First-principles data

compound; space group; method; formation energy [eV/atom]
monoclinic Sr₃Ni₂Zn₄; C2/m, No. 12; DFT (r2SCAN); -0.14
monoclinic Ce₅PrN₆; C2/m, No. 12; DFT (r2SCAN); -1.67
monoclinic Tl₆I₅Br; C2/m, No. 12; r2SCAN+rVV10; -0.74
Ti2AuSn; I4/mmm; DFT (r2SCAN); -0.46